DFT results

Y2Co2Al (No. 71) | vdW-DF-cx | crystal density 5.96 g/cm3 | signed distance to the hull of all other phases (positive above) -16 meV/atom | N(EF) 0.84 per eV per atom